Calculated properties

outward diffusion of O at the Ir(100) surface, 1.7 O atoms/nm², from its most stable site 2.15 to 4.3 Å deep to that up to 2.15 Å deep by BEEF-vdW on rescaled rev-vdW-DF2 geometries (remark: not checked against measurements; the real surface reconstructs, unlike this one; the saddle leads to a state with a displaced host atom; not the effective barrier, as the route passes a lower minimum that would trap the atom) → transition-state energy relative to the initial state, excluding zero-point energy 0.83 eV
inward N diffusion step at the CoSi(100) surface terminated by Co and Si, the most weakly bound atom of an adsorbed layer of 10.3 N atoms/nm² (8 per cell), with the others left on the surface, from its most stable site on the surface to that up to 2.15 Å deep by rev-vdW-DF2 (remark: not checked against measurements; metastable, as a structure with another adatom moved lies over 1 eV lower; a whole plane shifted sideways, so it may depend on the slab's size; the saddle leads to a state with a displaced host atom; not the effective barrier, as the route passes a lower minimum that would trap the atom) → transition-state energy relative to the initial state, excluding zero-point energy 0.26 eV
outward diffusion of S at the Ru(10-10) surface, 1.4 S atoms/nm², from its most stable site 2.15 to 4.3 Å deep to that on the surface by rev-vdW-DF2 (remark: not checked against measurements; metastable, as a structure with a displaced host atom lies lower; the saddle leads to a state with a displaced host atom; not the effective barrier, as the route passes a lower minimum that would trap the atom) → transition-state energy relative to the initial state, excluding zero-point energy 0.09 eV
S out-diffusion at the Si-terminated tetragonal MoSi2(112) surface, 1.2 S atoms/nm², from its most stable site 2.15 to 4.3 Å deep to that up to 2.15 Å deep by r2SCAN+rVV10 on rescaled rev-vdW-DF2 geometries (remark: not checked against measurements; metastable, as a structure with a displaced host atom lies over 1 eV lower; the saddle leads to a state with a displaced host atom; not the effective barrier, as the route passes a lower minimum that would trap the atom) → transition-state energy relative to the initial state, excluding zero-point energy 0.95 eV